{"formula": "CdZnS2", "sg": "P3m1", "case": "+2% biaxial strain in the (0001) plane, other dimensions held", "xc": "PBE0@PBE", "calculated VBM–CBM gap [eV]": 3.1}
{"formula": "carbon dioxide", "sg": "Pbcn, #60", "xc": "HSE06", "calculated lowest direct bandgap [eV]": 8.472}
{"formula": "ordered Zr0.2Ti0.8Se2", "sg": "P-3m1, #164", "case": "pressure: 1 GPa", "xc": "rVV10", "volume per atom [Å3/atom]": 23}
{"formula": "Mg3Pb3Se2Te4", "sg": "P3m1, #156", "xc": "LDA", "conduction-band effective mass [m_e]": 0.65}
{"formula": "Hf3Bi2Sb", "sg": "Cmcm, #63", "xc": "HSE06", "remark": "doubtful: it includes the strain energy of another functional's geometry", "ΔEf [eV/atom]": -0.4}
{"formula": "Mo3VSe3Te5", "sg": "P3m1, #156", "case": "pressure: 3 GPa", "xc": "rev-vdW-DF2", "net spin moment [Bohr magnetons per atom]": 0.1}
{"formula": "Mg3ZnGe2Si2O12", "sg": "P1, #1", "xc": "r²SCAN", "calculated lowest direct bandgap [eV]": 3.947}
{"formula": "LaFe2Si", "sg": "P63/mmc, #194", "xc": "PBEsol", "DOS within ~0.2 eV of EF [states/eV per atom]": 0.630, "spin polarization P close to the Fermi level [%]": 8.03, "modulus of rigidity (Hill average) [GPa]": 46.96, "isotropic Young's modulus in the Voigt–Reuss–Hill (VRH) scheme [GPa]": 123.7, "elastic constant C11 [GPa]": 247.4, "elastic constant C12 [GPa]": 103.8}
{"formula": "Sn2GePb", "sg": "I-42d, #122", "case": "under uniaxial strain of +1.5% in the [001] direction, other dimensions fixed", "xc": "LDA", "calculated VBM–CBM gap [eV]": 0.0}
{"formula": "C5H10CdN4O4S2", "sg": "P212121, #19", "xc": "r2SCAN+D3(BJ)", "remark": "without LO-TO splitting", "highest phonon wavenumber at q = 0 (without LO–TO splitting) [cm⁻¹]": 3575}
{"formula": "SrFe2Se4", "sg": "I4/m, #87", "xc": "PBEsol+SOC", "net spin moment [Bohr magnetons per atom]": 0.1}
{"formula": "Rh5Co", "sg": "P-3m1, #164", "xc": "PBEsol+SOC", "DOS within ~0.2 eV of EF [states/eV per atom]": 1.287, "maximum site-projected spin moment [μB]": 1.676, "maximum absolute m_orb over all atomic sites [μB]": 0.096}
{"formula": "Sc3IrO6", "sg": "R-3, #148", "case": "biaxial ε∥ = -1%, (0001) plane", "xc": "PBEsol", "strain energy [meV per atom]": 1.530, "average in-plane normal stress (+ tensile, − compressive) [GPa]": -2.015}
{"formula": "HfV2SSe5", "sg": "P3m1, #156", "case": "constrained to the HfZr2SSe5 lattice", "xc": "HSE12", "net spin moment [Bohr magnetons per atom]": 0.3}
{"formula": "Cd2Zn3STe4", "sg": "R3m", "case": "+4.5% shear strain between [1-100] and [11-20]", "xc": "HSE06", "calculated VBM–CBM gap [eV]": 1.0}
{"formula": "Pb4GeS5", "sg": "I4, #79", "case": "biaxial ε∥ = -0.8%, (001) plane", "xc": "HSE06", "onset energy of strong light absorption (abs. coeff. 10/μm) [eV]": 1.863, "reflectance (589 nm) [%]": 42.12, "index of refraction n for 589 nm light": 4.560, "k at 589 nm": 0.775, "index of refraction n for 193 nm light": 1.043, "k at 193 nm": 1.935}
{"formula": "double perovskite tricalcium tungstate", "case": "biaxial ε∥ = +1%, (100) plane", "xc": "Hartree-Fock", "calculated lowest direct bandgap [eV]": 13.07}
{"formula": "GaAl4As4Sb", "sg": "Imm2, #44", "case": "biaxial ε∥ = +0.75%, (001) plane", "xc": "LC-ωPBE", "remark": "doubtful: the k-mesh, or the interpolation on it, may be too coarse", "calculated lowest direct bandgap [eV]": 7.190}
{"formula": "BaCa3Rh6Cu2", "sg": "R3m", "case": "-2.4% uniaxial strain along [0001]", "xc": "optB88-vdW", "calculated VBM–CBM gap [eV]": 0.0}
{"formula": "Tl2NiH4", "sg": "I4/mmm, #139", "xc": "HSE06", "calculated VBM–CBM gap [eV]": 0.0}
{"formula": "87R-SiC", "sg": "R3m", "case": "-1.5% uniaxial strain along [1-100]", "xc": "r2SCAN+D3(BJ)", "calculated lowest direct bandgap [eV]": 3.478, "experiment": "unstrained SiC (3C, F-43m): smallest direct gap = 6.0 eV (298 K)"}
{"formula": "germanium monoselenide", "sg": "P63/mmc, #194", "xc": "WC", "DOS within ~0.2 eV of EF [states/eV per atom]": 0.153, "average electron speed at the Fermi level [10⁵ m/s]": 6.181}
{"formula": "La4Zn2In", "sg": "R-3m, #166", "xc": "PBEsol", "minimum optical phonon frequency ω_min at the Γ point (imaginary modes negative) [cm⁻¹]": 29.20}
{"formula": "Mg2Ir4InGe3", "sg": "P-4m2", "xc": "mBEEF", "remark": "doubtful: it includes the strain energy of another functional's geometry", "ΔEf [eV/atom]": -0.3}
{"formula": "URuGa5", "sg": "P4/mmm, #123", "case": "applied [110]–[001] shear of +3.6%", "xc": "PBEsol+SOC", "remark": "not the ground state; doubtful", "net spin moment [Bohr magnetons per atom]": 0.1}
{"formula": "Sn2TiTe6", "sg": "C2/m", "xc": "TM", "remark": "doubtful: it includes the strain energy of another functional's geometry", "ΔEf [eV/atom]": -0.3}
{"formula": "PbCdSe2", "sg": "P3m1", "xc": "vdW-DF3-opt1", "directionally averaged hole effective mass (harmonic mean) [m_e]": 0.993}
{"formula": "CuSnO2", "sg": "C2/m, #12", "case": "biaxial ε∥ = -1.5%, (010) plane", "xc": "r2SCAN+D3(BJ)", "net spin moment [Bohr magnetons per atom]": 0.0}
{"formula": "HfTi5C4", "sg": "P3m1", "case": "at 12 GPa", "xc": "r2SCAN+SOC", "volume per atom [Å3/atom]": 12}
{"formula": "CsPH", "sg": "C2/m, #12", "xc": "SCAN", "conduction-band effective mass [m_e]": 0.75}
{"formula": "Sc2Se", "sg": "P63mc, #186", "xc": "SCAN", "DOS within ~0.2 eV of EF [states/eV per atom]": 1.074}
{"formula": "Mg2Hg3S2Te3", "sg": "Imm2, #44", "case": "pressure: 6 GPa", "xc": "PBEsol", "volume per atom [Å3/atom]": 22}